| Formula | Space group | System | Method | Remark | Result |
|---|---|---|---|---|---|
| zinc-blende GaAs | F-43m | Zn on Ga's site next to a vacancy of As, net spin 0 μB at charge 0 and 1 μB at charge -1, in a metastable form at charge 0 | DD-r²SCAN + one-dimensional multiphonon theory with HSE06 coupling | one charge is never the lowest (negative U); such values missed their lab check badly, and real capture can be far faster | direct non-radiative multiphonon capture cross-section for electrons at 300 K, defect initially in charge state 0 1.4e-15 cm² |
| regular Hf-O bond in the near-interface region of HfO2 on the (001) surface of Ge | - | 1.8 Å into the amorphous HfO2 from interface 1, the upper (001) face of Ge against HfO2, total charge 0, reaction: among the atoms of Hf-O + H2O, a step that breaks Ge-Ge, O-Hf, O-Hf, Hf-O and O-H and forms Ge-O, Hf-O, Hf-O and O-H | HISS | one path at one site in one model; an end point may not be fully relaxed; the path dips below its start; not checked against measurements | EIS − E(site⁰) − E(H2O, gas) -0.53 eV |
| In-Zn-O in the amorphous phase (In:Zn at. ratio 5:1) | - | In atom (neighbours O at 2.14, 2.15, 2.16 and 2.26 Å; H at 1.79 Å; nearest metal Zn at 3.04 Å; 1.79 Å from the defect) at an O vacancy holding one H (charge +1; as H on metal; the missing O was bonded to 4 In; nearest metals In at 2.0 Å, In at 2.4 Å, In at 2.4 Å, In at 2.9 Å and In at 3.4 Å) | LAK ΔSCF on r²SCAN geometries | not checked against measurements; a learned potential made the glass; without the cell's charged background, about 0.2 eV higher per unit of positive charge | ΔBE(In 3d) relative to the In mean in the defect-free film 0.19 eV |
| trigonal Al3Ni2 | P-3m1 | iron diffusion by exchange with a vacancy, Ni-site species + V_Ni pair, chemical-potential range cut off by elemental precipitation or spontaneous vacancies, stability against other compounds not imposed | DFT (r2SCAN) | this method missed its lab check; the whole cell distorts, so it may depend on the cell's size; diffusion in real samples may be far faster | Ni-rich activation energy for diffusion via equilibrium vacancies 4.46 eV; Al-rich activation energy for diffusion via equilibrium vacancies 2.86 eV |